Computed values

r2SCAN+rVV10 run on amorphous SiO2 with 4.1 OH per nm², reaction O-H* + O-NbF4* → (O)2NbF3* + HF (later ligand exchange; following O-H* + NbF5 → O-NbF4* + HF; the grafted Nb is bonded to one O and one OH of the surface), 1.45 nm² cell (remark: one patch of a glass that a learned potential made; the saddle may be that of another motion) finished: zero-point correction to the activation barrier = -0.04 eV
r2SCAN+rVV10 run on InF3(01-12) surface, ligand transfer F* + AlCl(CH3)2 → CH3* + AlFCl(CH3), which hands CH3 to a top In atom (originally bonded to 6 F; already with 1 CH3 in place of as many F), 1.17 nm² cell finished: ZPE(TS) − ZPE(adsorbed state) = 0.01 eV, zero-point correction to the apparent activation barrier, measured from the separated reactants = 0.03 eV, ΔZPE_ads (before reaction) = 0.02 eV
r2SCAN+rVV10 run on bare InAs(110), etch step (*As)(*AsH)(*F)InF2 → the surface without it + InF3(g) (InF3 leaving; once the site has reacted with 3 HF), 1.57 nm² cell (remark: it's only for a move to another site; the saddle may be that of another motion) finished: zero-point correction to the activation barrier = -0.01 eV
r2SCAN+rVV10 run on otherwise adsorbate-free Si0.5Ge0.5(001) 2×1 surface, epitaxially strained to Si (−2.0%), reaction SiHCl* → SiH* + Cl* (decomposition of an adsorbed fragment; the group's Cl moves to a surface Si atom that is two bonds from its site) bridging the two atoms of one dimer (Si and Si), 2.36 nm² cell (remark: one random arrangement of the alloy) finished: zero-point correction to the activation barrier = -0.03 eV, zero-point vibrational contribution to the energy of reaction = -0.01 eV
r2SCAN+rVV10 run on β-Si3N4(0001) with 6.0 Cl and 6.0 NH per nm², etch step (*N)2SiCl2 + HCl(g) → (*N)SiCl3 + *NH (HCl breaking the Si-N back bond; once the site has reacted with 1 HCl; the site also has a dative bond to *NH2), 1.50 nm² cell (remark: other bonds change too; the saddle covers only a later part of the step) finished: zero-point correction to the activation barrier (from the start of the path) = 0.15 eV, ZPE(TS) − ZPE(separated reactants) = 0.04 eV
r2SCAN+rVV10 run on otherwise H-covered Ge(001)-2×1, reaction Si2H5* + H* → SiH2* + SiH4(g) (elimination from an adsorbed fragment; the group's SiH3 leaves with the other site's H, and its Si atom bonds to that site) at neighbouring atoms of two dimers in one row (Ge-Si2H5 and Ge-H), 2.56 nm² cell finished: zero-point correction to the activation barrier = -0.08 eV, zero-point correction to ΔE_rxn, to the separated products = -0.04 eV
r2SCAN+rVV10 run on GaAs (111)A (clean, 2x2 reconstruction), reaction Al(CH3)3(g) → Al(CH3)2* + CH3* (dissociative adsorption; Al(CH3)2 goes to the As atom and CH3 to the Ga atom) at two bonded surface atoms (bare Ga and bare As), 1.66 nm² cell finished: change in activation energy on including ZPE, with the adsorbed state as the initial state = 0.00 eV, ΔZPE of the transition state relative to the separated reactants = 0.07 eV, zero-point vibrational energy (ZPVE) correction to the adsorption energy of the reactant before it reacts = 0.07 eV, ZPE correction to the reaction energy, separated reactants → product = 0.08 eV
r2SCAN+rVV10 run on OH-terminated anatase TiO2(001) with 4.7 terminal OH groups per nm², reaction O-TiF3* + H2O → O-TiF2(OH)* + HF (co-reactant's ligand exchange; following O-H* + TiF4 → O-TiF3* + HF; the grafted Ti is bonded to one O and one OH of the surface), 1.28 nm² cell finished: change in activation energy on including ZPE, with the adsorbed state as the initial state = -0.06 eV, ΔZPE of the transition state relative to the separated reactants = 0.05 eV, zero-point vibrational energy (ZPVE) correction to the adsorption energy of the reactant before it reacts = 0.11 eV, ΔE_ZPE of the overall reaction, from separated reactants to separated products = -0.01 eV
r2SCAN+rVV10 run on Si(001)-(2×1):H surface, apart from the reacting sites, reaction GeH3C4H9(g) → GeH2C4H9* + H* (dissociative adsorption) at neighbouring atoms of two dimers in one row (bare Si and bare Si), 2.36 nm² cell (remark: the saddle may be that of another motion) finished: change in activation energy on including ZPE, with the adsorbed state as the initial state = -0.04 eV, ΔZPE of the transition state relative to the separated reactants = -0.04 eV
r2SCAN+rVV10 run on bare W(110), reaction AlMe* → Al* + Me* (further dissociation; following AlMe3 → AlMe2* + Me* and then AlMe2* → AlMe* + Me*; the grafted Al is bonded to four W of the surface), 1.13 nm² cell finished: zero-point correction to the activation barrier = -0.04 eV, zero-point vibrational contribution to the energy of reaction = -0.02 eV
r2SCAN+rVV10 run on bare InN(10-10) surface, reaction SiH4(g) → SiH3* + H* (dissociative adsorption; SiH3 goes to the In atom and H to the N atom) at two top atoms that face each other across a trough (bare In and bare N), 1.61 nm² cell finished: change in activation energy on including ZPE, with the adsorbed state as the initial state = -0.11 eV, ΔZPE of the transition state relative to the separated reactants = -0.07 eV, zero-point vibrational energy (ZPVE) correction to the adsorption energy of the reactant before it reacts = 0.04 eV
r2SCAN+rVV10 run on bare wurtzite ZnO(10-10), reaction SiH(NMe2)3 → SiH(NMe2)2* + NMe2* (dissociative adsorption), 1.34 nm² cell (remark: crowded by its periodic images; the saddle may be that of another motion) finished: change in activation energy on including ZPE, with the adsorbed state as the initial state = -0.03 eV, ΔZPE of the transition state relative to the separated reactants = -0.05 eV
r2SCAN+rVV10 run on Ge(001)-(2×1):H, reaction H* + H* → H2(g) (recombinative desorption) at neighbouring atoms of two dimers in one row (Ge-H and Sn-H), 2.56 nm² cell finished: zero-point correction to the activation barrier = -0.09 eV, zero-point correction to ΔE_rxn, to the separated products = -0.11 eV